| Crystal | Space group | Theory | Result |
|---|---|---|---|
| Nb6VSn | Cmmm | DFT (r2SCAN) | g(EF) 0.84 per eV per atom |
| Ra2AcTaO6 | C2/m | r2SCAN+SOC | energy separation of the spin-split valence bands 0.00 meV; spin-splitting coefficient αVB 0.00 eV Å; conduction-band spin splitting 0.00 meV; coefficient α of the linear-in-k spin splitting in the conduction band 0.00 eV Å |
| ZnInSnS4 | Imma | DFT (r2SCAN) | mean Bader basin volume V_Bader of Zn 14.2 Å3; mean Bader basin volume V_Bader of In 15.0 Å3; mean Bader basin volume V_Bader of Sn 17.2 Å3; mean Bader basin volume V_Bader of S 27.0 Å3 |
| Cu3Si | Imm2 | DFT (r2SCAN) | electric field gradient (EFG) Vzz at silicon nuclei 1.98 ×10²¹ V/m²; EFG asymmetry parameter η at the Si site 0.97 |
| Sr6Nb2O11 | P1 | DFT (r2SCAN) | ΔE(VB1–VB2) 0.00 eV |
| Li2La3AmSb2O12 | P1 | DFT (r2SCAN) | absolute value of the spin moment μS at the Am site (SOC included) 5.26 Bohr magnetons; total spin magnetization with SOC 5.84 μB per formula unit |
| CdBeTe2 | Pmn21 | r2SCAN+rVV10 | modulus of rigidity (G) 23.5 GPa; E 60.8 GPa; Poisson ratio (ν) 0.29; density 5.61 g/cm^3; B 49.0 GPa; universal elastic anisotropy index 0.66 |
| Bi2CuO3(SO4) | C2/c | DFT (r2SCAN) | K0 60 GPa |